1. Si6C5Ge [C222], P replacing C (site 3 of 3), 1-in-20 replacement: r2SCAN+D3(BJ)-ATM (remark: doubtful: it includes the strain energy of another functional's geometry) substitutional energy 0.8 eV
2. LaYSbO2 [I4mm], (100) surface, 3.9 Å film: GGA-PBEsol density of states within about 0.2 eV of the Fermi energy 0.407 states/eV per atom
3. Nb3Al8 [C2/m], (100) slab, thickness t = 9.2 Å: vdW-DF2 calculated band-gap energy 0.0 eV
4. TaNbMo5P7 [P3m1], neutral P interstitial, supercell size: 42 atoms: HSE06 density of states within about 0.4 eV of the Fermi energy 0.362 states/eV per atom
5. SrScAgSSe2 [Cmcm], (110) slab, thickness t = 3.8 Å: MS1 (remark: doubtful: it includes the strain energy of another functional's geometry) surface energy 0.6 J/m2
6. Mg2CdHgTe4 [P3m1], (11-20) slab, thickness t = 4.6 Å: GGA-PBEsol VBM depth below vacuum 5.6 eV
7. Sr2PdO4 [Pbam], (010) slab, thickness t = 14.6 Å: r²SCAN calculated Eg (direct) 0.978 eV
8. CsAuC2 [P4/mmm], (110) slab, thickness t = 16.7 Å: r2SCAN+rVV10+SOC VBM depth below vacuum 4.4 eV
9. Ru2Rh3CoAl6 [I4/mmm], neutral Ru-on-Rh antisite (site 2 of 2), supercell size: 24 atoms: LAK density of states within about 0.4 eV of the Fermi energy 0.274 states/eV per atom
10. Pt4Ni3Al2 [C2/m], Pd replacing Pt (next to 4 Al, 4 Ni and 4 Pt), 1-in-16 replacement: vdW-DF density of states within about 0.4 eV of the Fermi energy 1.009 states/eV per atom
11. ScRu4Sn3 [I4/mmm], As replacing Sn (site 2 of 2), 1-in-12 replacement: LDA (remark: doubtful: it includes the strain energy of another functional's geometry) substitutional energy 0.4 eV
12. LiLa2RuO6 [P21/c], neutral O interstitial, 40-atom cell: HSE06 (remark: not the ground state) calculated largest energy gap near the Fermi level 2.318 eV, calculated energy gap between occupied and unoccupied states 2.318 eV, net μ_spin per cell 12 μB, largest atomic spin magnetic moment 1.807 μB